DFT results

According to HSE06 + one-dimensional multiphonon theory, Sb on Si's site next to interstitial N in diamond cubic Si [Fd-3m] (net spin 0 μB at charge +2 and 1 μB at charge +1) (remark: such values missed their lab check badly, and real capture can be far faster) has a direct multiphonon capture cross-section at 300 K (hole capture at charge +1) of 2.2e-16 cm², a direct multiphonon capture cross-section at 150 K (hole capture at charge +1) of 1.2e-16 cm², a direct multiphonon capture cross-section at 450 K (hole capture at charge +1) of 2.6e-16 cm², a direct multiphonon capture coefficient at 300 K (hole capture at charge +1) of 3.5e-09 cm³/s and an activation energy of the capture cross-section near 300 K (hole capture at charge +1) of 0.01 eV.

According to HISS + one-dimensional multiphonon theory with HSE06 coupling, rhodium substituting for hafnium (Rh_{Hf}) in m-hafnium oxide (net spin 1 μB at charge 0 and 0 μB at charge -1) (remark: the host also self-traps holes; from an extrapolated curve; other routes probably dominate; such values missed their lab check badly, and real capture can be far faster) has a direct multiphonon capture cross-section at 300 K (hole capture at charge -1) of 4.5e-19 cm².